tetragonal SnPbSe$_{2}$ in P4/nmm, (1 0 1) face, 8.0 Å film / DFT-LDA / electron affinity 3.90 eV
AcAt$_{3}$, film, in (0001) orientation,, about 12 Å thick, with Cl for the outermost At / sX-LDA / electron affinity 2.91 eV
orthorhombic Zn$_{2}$CdS$_{3}$ in Imm2, (1 0 0) face, 7.7 Å film / hybrid DFT (HSE06) / electron affinity 3.52 eV
trigonal Zn$_{2}$BaSb$_{2}$ in P-3m1, (10-11) face, 10.5 Å film / hybrid DFT (HSE06) / electron affinity 3.11 eV
tetragonal ZnMg$_{4}$Se$_{5}$ in I-4m2, (1 0 0) face, 4.1 Å film / BLYP / electron affinity 2.94 eV
rhombohedral AuBa$_{2}$O$_{2}$I in R-3m, (11-20) face, 4.3 Å film / revTPSS / electron affinity 1.14 eV
trigonal SrNa$_{2}$O$_{2}$ in P-3m1, (11-20) face, 5.6 Å film / hybrid DFT (HSE06) / electron affinity 1.57 eV
ScIn3GaN5 in R3m, (11-20) surface, 6.9 Å film / DFT (r2SCAN) / electron affinity 3.88 eV